Compound	System	Functional	Remark	Average O 1s XPS binding-energy shift (initial-state approximation, referenced to the same atoms without the defect) [eV]
InGaZnO4 in the amorphous state	12 O atoms (those within 4 Å of the defect) at interstitial H (charge -1; as H on metal; nearest metals Ga at 1.6 Å, Zn at 2.0 Å, Ga at 2.8 Å, In at 3.0 Å and Ga at 3.3 Å)	r2SCAN	not checked against measurements; a learned potential made the glass; usually not the lowest form at this charge; includes a lasting rearrangement of the glass; without the cell's charged background, about 0.2 eV higher per unit of positive charge	0.08